Calculated properties

formula & space group & method & E_f [eV atom⁻¹] \\
\hline
orthorhombic Cs₂PdSn₄ & Ccce, No. 68 & r2SCAN+rVV10 & -0.25 \\